ωB97M-V//r2SCAN+rVV10 run on AlMe2(OiPr) adsorbed on α-quartz SiO2(0001) with 9.7 geminal silanols per nm², coverage 0.70 per nm², intact (remark: the same calculation in r2SCAN+rVV10 missed its lab check; counts from the monomer, though the vapour can be largely dimers) finished: ΔE_ads (negative means binding) = -1.47 eV
LDA run on o-ZrO2 (Pca2₁, polar), (001) film, ε_biax = +1%, homogeneous ferroelectric switching with a tetragonal intermediate structure (remark: not checked against measurements) finished: polarization switching barrier = 44.0 meV per formula unit, P_s = ΔP/2 along the c axis = 53.4 μC cm⁻²
GGA-PBEsol run on tetragonal P42/nmc ZrO2 with Y substituting 12.5% of the cation sites and charge-compensating vacancies on 3.12% of the O sites, zero stress, one Zr28Y4O62 special quasirandom structure (SQS) finished: ε_∞ (mean) = 5.40
GGA-PBEsol run on TiN in Fm-3m, step along [011] on the (100) surface, unreconstructed, one layer high, from the vicinal (9 -1 1) surface with terraces 13.4 Å wide, lowest-energy edge termination in PBEsol at midway chemical potentials, whose least coordinated atom is N with 3 neighbours, with 0.5 more N atoms per period than the crystal and its terraces would have (remark: the same calculation in r2SCAN+rVV10 missed its lab check) finished: step energy per repeat unit at the midpoint of the pure-element chemical potential limits = 1044 meV, step formation energy β per unit length (chemical potentials halfway between the elemental limits) = 350.7 meV/Å, step formation energy per period in the Ti-rich limit (μ_Ti of pure Ti) = 2016 meV, step formation energy per period in the N-rich limit (μ_N of pure N) = 72 meV
transition-state theory on rev-vdW-DF2//r2SCAN+rVV10 run on Mo(110) (clean surface), reaction Mo(C6H6)2 → C12H11Mo* + H* (by C-H scission) at a full inhibitor layer of (dimethylamino)trimethylsilane (bound by SiMe3(NMe2) → SiC5H14N* + ½ H2; 2.0 per nm²), 10 Pa gas pressure, 1.54 nm² cell (remark: not checked against measurements; an unconfirmed saddle; the inhibitors move aside, over an unknown barrier; with estimated vibrations) finished: Arrhenius E_a of the reaction from the adsorbed state at 250 °C = 0.83 eV, log10 of the rate constant from the adsorbed state in s⁻¹ at 250 °C = 3.7, lg(k_rev/s⁻¹), T = 250 °C = 2.5
r²SCAN run on amorphous In-Ga-Zn oxide (In:Ga:Zn = 3:1:2), Ga atom (bonded to 4 O; 3.28 Å from the defect) at interstitial H (charge -1; as H on metal; nearest metals Zn at 1.7 Å, In at 1.9 Å, In at 2.8 Å, Zn at 3.0 Å and Zn at 3.2 Å) (remark: such values missed their lab check; a learned potential made the glass; usually not the lowest form at this charge; includes a lasting rearrangement of the glass) finished: ⁷¹Ga quadrupole coupling C_Q (eQV_zz/h) = -7.6 MHz, EFG asymmetry parameter η = 0.64
ωB97M-V//r2SCAN+rVV10 run on amorphous Ta2O5 with 4.7 OH per nm², reaction O-H* + MoO2Cl2 → O-MoO2Cl* + HCl, 1.27 nm² cell (remark: r2SCAN+rVV10 missed its lab check on barriers; a higher saddle may lie on the way; a lower path may exist; a proton moves first, over the path's highest saddle; includes a surface proton's move; one patch of a glass that a learned potential made; other bonds change too; the slab has a lower form) finished: activation barrier relative to the adsorbed state = 0.50 eV
r2SCAN+rVV10 on r2SCAN geometries run on cubic Cu in Fm-3m, decohesion at a (111) layer of lithium atoms substituting for copper, Li areal density 4.52 nm⁻², i.e. 1 per 4 in-plane primitive cells, uncharged cell, interlayer spacing 2.06 Å at the cut (remark: not checked against measurements) finished: change in rigid work of separation per Li atom relative to the pure crystal = -0.27 eV, peak cohesive stress in unrelaxed cleavage, approximated by the stress at r2SCAN's peak-stress opening = 22.2 GPa, relative change in maximum cleavage stress with respect to the pristine crystal, estimated at the separation where the r²SCAN traction peaks = -7.9 %
r2SCAN+rVV10 run on monoclinic (P21/c) HfO2 with Ce on 6.25% of the cation sites, clamped to the polar phase's (001) plane at +3% biaxial strain, in its own lowest orientation, one quasi-random Hf30Ce2O64 cell finished: effective coordination number of Ce = 6.6, mean bond distance of Ce to its bonded neighbours = 2.253 Å, effective coordination number of Hf = 6.6, mean bond distance of Hf to its bonded neighbours = 2.133 Å, effective coordination number of O = 3.4, mean bond distance of O to its bonded neighbours = 2.141 Å
r2SCAN+rVV10 run on otherwise H-covered Si(110), band of the Ge-H stretch of GeH3 bonded to Si (mixed with the Si-H stretch of SiH bonded to three Si; one mode per cell) at the reacting site before the step GeH3* → GeH* + H2(g) (at two bonded surface atoms (Si-GeH3 and Si-H)), 1.3 nm² cell finished: mean length of the bonds involved in the stretch = 1.524 Å, axial component of the bond's Cartesian interatomic force constant = 16.2 eV/Å², contrib. of named motion to band = 55 %
r²SCAN run on a-InZnO (In:Zn = 1:1), O atom (bonded to 2 In and 2 Zn; 3.47 Å from the defect) at interstitial H (charge +1; as a hydroxyl; nearest metals Zn at 2.4 Å, In at 2.5 Å, Zn at 2.6 Å, In at 2.7 Å and Zn at 2.7 Å) (remark: such values missed their lab check; a learned potential made the glass; includes a lasting rearrangement of the glass) finished: ¹⁷O quadrupolar coupling constant C_Q = -2.70 MHz, EFG asymmetry parameter η = 0.64
r2SCAN-D4//ωB97X-D3(BJ) run on gas-phase dissociative ionization e⁻ + WCp(CO)2(NO) → W(CO)2(NO)⁺ + Cp + 2 e⁻ (remark: not checked against measurements) finished: thermodynamic threshold (T = 0 K) = 12.55 eV
r²SCAN run on a regular O atom near the interface of amorphous Al2O3 on amorphous InGa3Zn2O8, 0.3 Å into the amorphous InGa3Zn2O8 from interface 1, total charge +1, reaction: O-H → H on another O, sought towards the channel's middle (remark: one path at one site in one model; not checked against measurements) finished: forward energy barrier = 0.34 eV, backward barrier = 0.68 eV, ΔE_rxn = -0.34 eV
optB88-vdW//rev-vdW-DF2 run on decomposition of TiCl3* to TiCl2* + Cl* over silicon-terminated C54 TiSi2(111) with additional preadsorbed silicon (13.2 atoms/nm²), periodic surface cell of 1.36 square nanometres (remark: the same calculation in rev-vdW-DF2 missed its lab check on clean surfaces' barriers; the search may have missed a lower arrangement of the layer; the clean surface's value is doubtful) finished: E_TS(covered) − E_TS(clean), both relative to the gas phase = 0.15 eV
r2SCAN on r2SCAN+rVV10 geometries run on amorphous HfO2 with 6.7 OH per nm², reacted tBuCOOH (split into C5H9O2 (on Hf) and H (on O)), coverage 0.84 per nm² (remark: one small patch, and a learned potential made the glass; other products may be lower) finished: change in vacuum level on adsorption (after minus before) = -0.49 eV
r2SCAN ΔSCF run on monoclinic Ga2O3, Ge-O pair (Ge_Ga–O_i), charge +1, on the Ga site with 6 O at 1.94 to 2.08 Å and the O site with 3 Ga at 1.84 to 1.94 Å, atom: Ge with 6 O at 1.85 to 1.98 Å, part of the defect (remark: such values missed their lab check) finished: Ge 2p core-level binding energy shift relative to substitutional Ge on the Ga site in charge state +1 = -0.19 eV, initial-state component of the Ge 2p XPS chemical shift, referenced to germanium substituting for gallium in the +1 charge state = -0.11 eV, final-state component of the Ge 2p CLS (vs. Ge_Ga with q = +1) = -0.08 eV